formula; theory; remark; migration barrier of the pair of substitutional Al and a vacancy on Ru sites (along [1-210]) [eV]; migration barrier of the pair of substitutional Al and a vacancy on Ru sites (along [10-1-4]) [eV]
Al diffusion along the (20-21)[1-210] symmetric tilt grain boundary in hcp Ru; DFT (PBEsol); the same calculation in r2SCAN missed its lab check; 1.25; 2.81